a Ti₃Al(0001)/NaCl(110) stack was studied in r2SCAN+rVV10, where its minimum interfacial distance equals 2.54 Å and its interface dipole (ID) equals 2.50 eV. Within r2SCAN+rVV10, Fm-3m KBr(100) on C2/c Y2SiO5(10-1) is found to have a work of separation W_sep of 0.788 J m⁻², a minimum interfacial distance of 2.56 Å and an interface dipole (ID) of -1.39 eV. Within r2SCAN+rVV10 with HSE06 band edges, MgCl₂(0001) deposited on PtS(100) is found to have a valence-band edge of MgCl₂ above that of PtS of -4.87 eV and a conduction-band edge of MgCl₂ above that of PtS of 0.562 eV. an In(110)/BaI₂(100) stack was studied in r2SCAN+rVV10 (remark: this method failed a lab check: work of separation), where its work of separation W_sep equals 0.272 J m⁻². Within r2SCAN with HSE06's edges, Hf₄Ir₂In₅ [P2/m] is found to have an electron injection barrier E_CBM − EF at the junction with GaN(101̄0) (r2SCAN, HSE06-corrected band edges) of 1.03 eV and a Schottky barrier height for holes φBp at the GaN(101̄0) contact, calculated with r2SCAN and HSE06 band-edge positions of 2.17 eV. a MnGa(001)/TiO₂(112) [I4₁/amd] stack was studied in r2SCAN+rVV10, where its minimum interfacial distance equals 1.94 Å. Be₂HfF₈ [P4̄n2] was studied in HSE06, where its calculated energy band gap equals 9.3 eV. Within r2SCAN+rVV10, a CsF(100)/cubic CdS(100) stack is found to have a work of separation W_sep of 0.549 J m⁻², a minimum interfacial distance of 2.26 Å and an interface dipole (ID) of -1.97 eV. Within HSE06 with spin–orbit coupling, the InₓGa₁₋ₓAs (x = 0.4375)/In₀.₁₈₇₅Al₀.₁₂₅Ga₀.₆₈₇₅As interface, strained to In₀.₂₅Al₀.₇₅As (001) is found to have a conduction-band edge of In₀.₁₈₇₅Al₀.₁₂₅Ga₀.₆₈₇₅As above that of In₀.₄₃₇₅Ga₀.₅₆₂₅As of 0.251 eV, a valence-band edge of In₀.₄₃₇₅Ga₀.₅₆₂₅As above that of In₀.₁₈₇₅Al₀.₁₂₅Ga₀.₆₈₇₅As of 0.0975 eV, a calculated band gap Eg of In₀.₄₃₇₅Ga₀.₅₆₂₅As of 0.743 eV and a calculated band gap Eg of In₀.₁₈₇₅Al₀.₁₂₅Ga₀.₆₈₇₅As of 1.09 eV. a Ta contact on Cd₂SeTe(001) was studied in r²SCAN, where its interface energy per unit area equals 0.328 J m⁻². P42/nmc ZrO2(100) on R-3m CdCN2(01-12) was studied in r2SCAN+rVV10 with HSE06 band edges, where its valence-band edge of ZrO₂ above that of CdCN₂ equals -1.57 eV and its conduction-band edge of ZrO₂ above that of CdCN₂ equals 0.528 eV. Within r2SCAN+rVV10 with HSE06 band edges, P3121 GaAsO4(0001) on P3121 GaPO4(0001), fit 2 is found to have a valence-band edge of GaAsO₄ above that of GaPO₄ of -0.271 eV and a conduction-band edge of GaAsO₄ above that of GaPO₄ of -1.67 eV. ZnGa₂GeP₄ [P4̄2m] was studied in G₀W₀@r2SCAN (with r2SCAN's spin-orbit coupling added), where its minimum vertical band gap from one-shot GW with spin-orbit coupling equals 1.54 eV and its calculated difference between the direct and fundamental band gaps (G0W0+SOC) equals 0.35 eV. Within HSE06 with spin–orbit coupling, In0.4375Ga0.5625As/In0.9375Ga0.0625As0.0625P0.9375 on In0.375Ga0.625As(001) is found to have a conduction-band edge of In₀.₉₃₇₅Ga₀.₀₆₂₅As₀.₀₆₂₅P₀.₉₃₇₅ above that of In₀.₄₃₇₅Ga₀.₅₆₂₅As of 0.232 eV, a valence-band edge of In₀.₄₃₇₅Ga₀.₅₆₂₅As above that of In₀.₉₃₇₅Ga₀.₀₆₂₅As₀.₀₆₂₅P₀.₉₃₇₅ of 0.383 eV, a calculated band gap Eg of In₀.₄₃₇₅Ga₀.₅₆₂₅As of 0.723 eV and a calculated band gap Eg of In₀.₉₃₇₅Ga₀.₀₆₂₅As₀.₀₆₂₅P₀.₉₃₇₅ of 1.34 eV. the β-Al₀.₂₅In₀.₂₅Ga₁.₅O₃/β-AlₓIn₁₋ₓGaO₃ (x = 0.5) interface, strained to β-Ga₂O₃ (001) was studied in a dielectric-dependent hybrid with spin–orbit coupling (remark: this method failed a lab check: barrier for holes), where its valence-band edge of β-Al₀.₂₅In₀.₂₅Ga₁.₅O₃ above that of β-Al₀.₅In₀.₅GaO₃ equals -0.193 eV. NiTi₂Te₆ [P3̄m1] was studied in r²SCAN, where its G-modulus equals 17 GPa and its tensile modulus equals 42 GPa. Within r²SCAN, BiGaGe₁₀O₂₄ [Cmm2] is found to have a magnetic moment of 0.0 μ_B/atom. Within r2SCAN+rVV10, a Nb₅N₆(0001)/PbSe(111) stack (remark: this method failed a lab check: work of separation) is found to have a work of separation W_sep of 1.64 J m⁻². a Mo(100)/MgF₂(110) stack, coincidence cell 3 was studied in r2SCAN+rVV10 (remark: this method failed a lab check: work of separation), where its work of separation W_sep equals 0.913 J m⁻². In the lab, BN (F-43m) shows a band gap of 6.0 eV (cubic). c-BN was studied in HSE06+D3, where its calculated energy band gap equals 5.8 eV. a bilayer with SnSe₂ on top of SiH was studied in r2SCAN+rVV10 with HSE06 band edges (remark: unreliable, as it has next to no gap; this method failed a lab check: barrier for holes), where its valence-band edge of SiH above that of SnSe₂ equals 0.884 eV. Within r2SCAN+rVV10 with HSE06 band edges, Ag₃PSe₄(010) deposited on BaZnOS(011) is found to have a valence-band edge of Ag₃PSe₄ above that of BaZnOS of 0.396 eV and a conduction-band edge of Ag₃PSe₄ above that of BaZnOS of -1.65 eV. a bilayer with MoSe₂ on top of MoₓW₁₋ₓS₂ (x = 0.25) was studied in r2SCAN+rVV10 with HSE06 band edges (remark: this method failed a lab check: barrier for holes), where its valence-band edge of Mo₀.₂₅W₀.₇₅S₂ above that of MoSe₂ equals -0.338 eV. a Co₂FeAl(100)/CuAlTe₂(001) stack was studied in r2SCAN+rVV10, where its minimum interfacial distance equals 2.34 Å and its interface dipole (ID) equals -1.30 eV. TlSrInO₄ [P2₁/m] was studied in r²SCAN, where its formation energy equals -1.9 eV per atom. Within r2SCAN+rVV10 with HSE06 band edges, NaCl(100) deposited on HgI₂(001) is found to have a valence-band edge of NaCl above that of HgI₂ of -1.31 eV and a conduction-band edge of NaCl above that of HgI₂ of 3.60 eV. Pa-3 PtP2(110) on Fd-3m Si(110), fit 3 was studied in r2SCAN+rVV10 with HSE06 band edges, where its valence-band edge of PtP₂ above that of Si equals -0.300 eV and its conduction-band edge of PtP₂ above that of Si equals 0.342 eV. Within r2SCAN+rVV10 with HSE06 band edges, the ZrB₂(0001)/AlAsO₄(0001) interface (remark: this method failed a lab check: a barrier's change between two metals on one substrate) is found to have an n-type barrier height of 1.40 eV and a p-type barrier height of 4.83 eV. a β-W(110)/KTaO₃(110) stack was studied in r2SCAN+rVV10, where its minimum interfacial distance equals 1.91 Å and its interface dipole (ID) equals 0.707 eV. Within r2SCAN+rVV10 with HSE06 band edges, NaCl(100) deposited on NaErS₂(0001), coincidence cell 2 (remark: 4f levels left out) is found to have a valence-band edge of NaCl above that of NaErS₂ of -2.28 eV and a conduction-band edge of NaCl above that of NaErS₂ of 1.27 eV. Within HSE06 with spin–orbit coupling, In0.0625Ga0.9375As0.5625Sb0.4375/In0.1875Al0.8125As0.6875Sb0.3125 on InP(001) is found to have a conduction-band edge of In₀.₁₈₇₅Al₀.₈₁₂₅As₀.₆₈₇₅Sb₀.₃₁₂₅ above that of In₀.₀₆₂₅Ga₀.₉₃₇₅As₀.₅₆₂₅Sb₀.₄₃₇₅ of 0.531 eV, a valence-band edge of In₀.₀₆₂₅Ga₀.₉₃₇₅As₀.₅₆₂₅Sb₀.₄₃₇₅ above that of In₀.₁₈₇₅Al₀.₈₁₂₅As₀.₆₈₇₅Sb₀.₃₁₂₅ of 0.443 eV, a calculated band gap Eg of In₀.₀₆₂₅Ga₀.₉₃₇₅As₀.₅₆₂₅Sb₀.₄₃₇₅ of 0.648 eV and a calculated band gap Eg of In₀.₁₈₇₅Al₀.₈₁₂₅As₀.₆₈₇₅Sb₀.₃₁₂₅ of 1.62 eV. V₂SiO₄ [Pmma] was studied in r²SCAN, where its G-modulus equals 97 GPa and its tensile modulus equals 248 GPa.